We ran PBE0-D3(BJ)//ωB97X-D3(BJ) on the gas-phase ion-pair formation e⁻ + Cu(PMe3) → Cu⁻ + PMe3⁺ + e⁻ (remark: not checked against measurements) and found that its thermodynamic energy threshold E_thr at 0 K is 7.36 eV.
We ran B2GP-PLYP-D3(BJ)//ωB97X-D3(BJ) on the gas-phase dissociative electron attachment e⁻ + HfOI → HfO + I⁻ (remark: not checked against measurements) and found that its thermodynamic energy threshold E_thr at 0 K is 0.00 eV.